DFT results

formula & symmetry & case & method & remark & formation energy [eV] \\
\hline
HfPt2Se6 & P-3m1 & neutral vacancy on the Pt sublattice (V_Pt), 36-atom simulation cell, with respect to the elemental phases & r2SCAN+rVV10 & doubtful: it includes the strain energy of another functional's geometry & 3.42 \\
CrNb3S6 & P6_322 & neutral vacancy on the Nb sublattice (V_Nb) (site 1 of 2), 40-atom simulation cell, with respect to the elemental phases & DFT-PBEsol & - & 4.43 \\
alpha-Si3N4 & - & neutral vacancy on the N sublattice (V_N) (site 1 of 4), N-rich limit, 28-atom supercell & DFT-PBEsol & doubtful & 5.67 \\
Sc4AlN5 & R-3m & neutral Al-on-Sc antisite (Al_Sc) (site 1 of 2), 40-atom simulation cell, with respect to the elemental phases & DFT-PBEsol & doubtful: it includes the strain energy of another functional's geometry & 2.42 \\
TaNbTe8 & P422 & neutral vacancy on the Nb sublattice (V_Nb), 40-atom simulation cell, with respect to the elemental phases & PBE+rVV10L & doubtful: it includes the strain energy of another functional's geometry & 2.07 \\
Sc4S3Se3 & - & neutral S vacancy (3-fold site) in a sheet, 20-atom cell, from the pure elements & DFT-PBE & - & 3.66 \\
2H-GaP & - & neutral vacancy on the Ga sublattice (V_Ga), Ga-rich limit, 36-atom supercell & MACE-MPA-0 (machine-learned potential) & - & 2.72 \\
InGaN2 & P3m1 & neutral In-on-Ga antisite (In_Ga) (site 1 of 4), 48-atom simulation cell, with respect to the elemental phases & MACE-MPA-0 (machine-learned potential) & - & 0.90 \\
Fe & I4/mmm & neutral B interstitial (B_i), 32-atom simulation cell, with respect to the elemental phases & PET-OMat-S (machine-learned potential) & doubtful & 0.83 \\
Sr2Cu2SiGe & Pmm2 & neutral vacancy on the Ge sublattice (V_Ge), 24-atom simulation cell, with respect to the elemental phases & revPBE+D3(BJ) & doubtful: it includes the strain energy of another functional's geometry & 1.93 \\
HfNbCN & R3m & neutral vacancy on the Hf sublattice (V_Hf), 28-atom simulation cell, with respect to the elemental phases & rev-vdW-DF2 & doubtful: it includes the strain energy of another functional's geometry & 4.38 \\
LiLaSnP2 & Pmmm & neutral P vacancy, 30-atom cell, from the pure elements & DFT-r2SCAN & doubtful: it includes the strain energy of another functional's geometry & 0.87 \\
WVS4 & P-6m2 & neutral H interstitial (H_i), 24-atom simulation cell, with respect to the elemental phases & PET-OMat-S (machine-learned potential) & doubtful: it includes the strain energy of another functional's geometry & 0.15 \\
MoSi3C4 & P3m1 & neutral vacancy on the C sublattice (V_C) (site 1 of 4), 32-atom simulation cell, with respect to the elemental phases & DFT-PBEsol & - & 0.72 \\
Zr4CN3 & Pmmm & neutral N interstitial (N_i), 32-atom simulation cell, with respect to the elemental phases & DFT-PBEsol & doubtful: it includes the strain energy of another functional's geometry & 2.03 \\
Sn3GeO8 & Cmmm & neutral H interstitial (H_i), 24-atom simulation cell, with respect to the elemental phases & DFT (LDA) & doubtful: it includes the strain energy of another functional's geometry & -0.34 \\
Hf2InC MAX phase & - & neutral vacancy on the In sublattice (V_In), 32-atom simulation cell, with respect to the elemental phases & PET-MAD-S 1.6 (machine-learned potential) & - & 2.57 \\
Ga3P2As & I-4m2 & neutral vacancy on the As sublattice (V_As), 30-atom simulation cell, with respect to the elemental phases & DFT-PBEsol & doubtful: it includes the strain energy of another functional's geometry & 2.40 \\
Cu6AlSn & Pmm2 & neutral vacancy on the Cu sublattice (V_Cu) (site 1 of 4), 32-atom simulation cell, with respect to the elemental phases & PET-OMAD-S (machine-learned potential) & - & 0.67 \\
B3P2Sb & P3m1 & neutral vacancy on the P sublattice (V_P) (site 1 of 2), 24-atom simulation cell, with respect to the elemental phases & PET-OMat-S (machine-learned potential) & - & 4.16 \\
WMo2Si6 & C222 & neutral Mo-on-W antisite, 36-atom cell, from the pure elements & DFT (LDA) & - & -0.55 \\
2H-CuGaO2 & - & neutral Ga-on-Cu antisite (Ga_Cu), 32-atom simulation cell, with respect to the elemental phases & DFT (LDA) & doubtful: it includes the strain energy of another functional's geometry & -0.04 \\
PbSb2O6-type SrSb2O6 & P-31m & neutral O vacancy, 27-atom cell, from the pure elements & DFT-PBE & - & 3.45 \\
Cd2SeS & P-4m2 & neutral S-on-Se antisite, 32-atom cell, from the pure elements & DFT-PBEsol & - & -0.15 \\